Computed values

anti-CdI2-type Ti₂O (space group P3̄m1), (112̄0) face, slab thickness = 4.5 Å
functional: PBE
near-Fermi-level density of states (DOS, window half-width ≈ 0.2 eV): 1.033 states/eV per atom

TlInBi₂ (space group Pmma), (100) face, slab thickness = 9.7 Å
functional: revPBE
remark: doubtful
near-Fermi-level density of states (DOS, window half-width ≈ 0.2 eV): 0.396 states/eV per atom